Calculated properties

According to an optimally tuned hybrid (PBE-based, with a spin-orbit correction), wurtzite AgBr (space group P63mc) has a calculated excess of the least direct gap over the band gap, by the optimally tuned hybrid of 0.00 eV. According to an optimally tuned hybrid (PBE-based, with a spin-orbit correction), InGaP2 (space group Pna21) has a calculated excess of the least direct gap over the band gap, by the optimally tuned hybrid of 0.00 eV. At the an optimally tuned hybrid (PBE-based, with a spin-orbit correction) level, RuMo2Se4 (space group P-1, No. 2) shows a calculated excess of the least direct gap over the band gap, by the optimally tuned hybrid of 0.00 eV. At the an optimally tuned hybrid (PBE-based, with a spin-orbit correction) level, ZnAl2SnN4 (space group P-42m, No. 111) shows a calculated excess of the least direct gap over the band gap, by the optimally tuned hybrid of 0.00 eV. At the an optimally tuned hybrid (PBE-based, with a spin-orbit correction) level, Hf2TiS6 (space group C2/m, No. 12) shows a calculated excess of the least direct gap over the band gap, by the optimally tuned hybrid of 0.13 eV. At the an optimally tuned hybrid (PBE-based, with a spin-orbit correction) level, Cu2GaAlO4 (space group P-3m1) shows a calculated excess of the least direct gap over the band gap, by the optimally tuned hybrid of 1.01 eV. According to an optimally tuned hybrid (PBE-based), Sc6Si10O29 (space group P-1, No. 2) has a calculated excess of the least direct gap over the band gap, by the optimally tuned hybrid of 0.22 eV, a tuned share of exact exchange at short range of 33.4 % and a spread of the Wannier function that it's tuned on of 0.92 Å². According to an optimally tuned hybrid (PBE-based), Ca3MgAlCO2N (space group R3m, No. 160) has a calculated excess of the least direct gap over the band gap, by the optimally tuned hybrid of 0.91 eV, a tuned share of exact exchange at short range of 20.1 % and a spread of the Wannier function that it's tuned on of 2.35 Å². According to an optimally tuned hybrid (PBE-based, with a spin-orbit correction), InAl2F7 (space group Pmc21, No. 26) has a calculated excess of the least direct gap over the band gap, by the optimally tuned hybrid of 0.91 eV. At the an optimally tuned hybrid (PBE-based) level, Sc2Si3O9 (space group P-1, No. 2) shows a calculated excess of the least direct gap over the band gap, by the optimally tuned hybrid of 0.17 eV, a tuned share of exact exchange at short range of 32.1 % and a spread of the Wannier function that it's tuned on of 0.88 Å². At the an optimally tuned hybrid (PBE-based, with a spin-orbit correction) level, Ag2HgSiTeS3 (space group Cm) shows a calculated excess of the least direct gap over the band gap, by the optimally tuned hybrid of 0.20 eV. At the an optimally tuned hybrid (PBE-based, with a spin-orbit correction) level, TlCu3In6GeSe13 (space group R3, No. 146) shows a calculated excess of the least direct gap over the band gap, by the optimally tuned hybrid of 0.00 eV. At the an optimally tuned hybrid (PBE-based) level, Ca7Si16O39 (space group R-3, No. 148) shows a calculated excess of the least direct gap over the band gap, by the optimally tuned hybrid of 0.00 eV, a tuned share of exact exchange at short range of 34.6 % and a spread of the Wannier function that it's tuned on of 0.95 Å². According to an optimally tuned hybrid (PBE-based, with a spin-orbit correction), Pd2I3Br (space group P-1, No. 2) has a calculated excess of the least direct gap over the band gap, by the optimally tuned hybrid of 0.04 eV. According to an optimally tuned hybrid (PBE-based, with a spin-orbit correction), Rb2ZrAs2 (space group Ibam, No. 72) has a calculated excess of the least direct gap over the band gap, by the optimally tuned hybrid of 0.00 eV. According to an optimally tuned hybrid (PBE-based, with a spin-orbit correction), In2GaSiS3 (space group P-3m1, No. 164) has a calculated excess of the least direct gap over the band gap, by the optimally tuned hybrid of 0.00 eV. At the an optimally tuned hybrid (PBE-based, with a spin-orbit correction) level, ZnAl2SiAs4 (space group I-4, No. 82) shows a calculated excess of the least direct gap over the band gap, by the optimally tuned hybrid of 0.00 eV. At the an optimally tuned hybrid (PBE-based, with a spin-orbit correction) level, In3AlF6 (space group R-3) shows a calculated excess of the least direct gap over the band gap, by the optimally tuned hybrid of 0.46 eV. At the an optimally tuned hybrid (PBE-based, with a spin-orbit correction) level, Ag2BeGeSe4 (space group I-4, No. 82) shows a calculated excess of the least direct gap over the band gap, by the optimally tuned hybrid of 0.01 eV. At the an optimally tuned hybrid (PBE-based) level, wurtzite silicon carbide shows a calculated excess of the least direct gap over the band gap, by the optimally tuned hybrid of 1.89 eV, a tuned share of exact exchange at short range of 25.0 % and a spread of the Wannier function that it's tuned on of 1.99 Å². At the an optimally tuned hybrid (PBE-based, with a spin-orbit correction) level, GeRuSe (space group Pmn21, No. 31) shows a calculated excess of the least direct gap over the band gap, by the optimally tuned hybrid of 0.23 eV. According to an optimally tuned hybrid (PBE-based, with a spin-orbit correction), Zn7O6S (space group C2, No. 5) has a calculated excess of the least direct gap over the band gap, by the optimally tuned hybrid of 0.00 eV. According to an optimally tuned hybrid (PBE-based, with a spin-orbit correction), CaIn2Se4 (space group Cccm, No. 66) has a calculated excess of the least direct gap over the band gap, by the optimally tuned hybrid of 0.13 eV. According to an optimally tuned hybrid (PBE-based), rhombohedral boron nitride has a calculated excess of the least direct gap over the band gap, by the optimally tuned hybrid of 0.60 eV, a tuned share of exact exchange at short range of 31.0 % and a spread of the Wannier function that it's tuned on of 1.37 Å². At the an optimally tuned hybrid (PBE-based, with a spin-orbit correction) level, Ba4Al6O13 (space group C2, No. 5) shows a calculated excess of the least direct gap over the band gap, by the optimally tuned hybrid of 0.06 eV. At the an optimally tuned hybrid (PBE-based, with a spin-orbit correction) level, CdAl2SiN4 (space group Pmn21) shows a calculated excess of the least direct gap over the band gap, by the optimally tuned hybrid of 0.27 eV. According to an optimally tuned hybrid (PBE-based, with a spin-orbit correction), kesterite copper zinc silicon sulfide has a calculated excess of the least direct gap over the band gap, by the optimally tuned hybrid of 0.00 eV. At the an optimally tuned hybrid (PBE-based, with a spin-orbit correction) level, Zn4SeS3 (space group P-43m) shows a calculated excess of the least direct gap over the band gap, by the optimally tuned hybrid of 0.00 eV. At the an optimally tuned hybrid (PBE-based) level, chalcopyrite beryllium silicon nitride shows a calculated excess of the least direct gap over the band gap, by the optimally tuned hybrid of 0.00 eV, a tuned share of exact exchange at short range of 29.7 % and a spread of the Wannier function that it's tuned on of 1.21 Å². At the an optimally tuned hybrid (PBE-based, with a spin-orbit correction) level, W2Si3O12 (space group Pbcn, No. 60) shows a calculated excess of the least direct gap over the band gap, by the optimally tuned hybrid of 0.08 eV. At the an optimally tuned hybrid (PBE-based) level, BaNd2PdO5 (space group P4/mbm) (remark: 4f levels left out) shows a calculated excess of the least direct gap over the band gap, by the optimally tuned hybrid of 0.07 eV, a tuned share of exact exchange at short range of 23.3 % and a spread of the Wannier function that it's tuned on of 1.56 Å². At the an optimally tuned hybrid (PBE-based, with a spin-orbit correction) level, ScGaAlN3 (space group Cc, No. 9) shows a calculated excess of the least direct gap over the band gap, by the optimally tuned hybrid of 0.00 eV.